{"compound": "Hf2ZrIrAu2Ga3", "space_group": "Amm2", "method": "r²SCAN", "real dielectric function ε1(633 nm)": 5.4, "imaginary part of the relative permittivity at 633 nm": 18}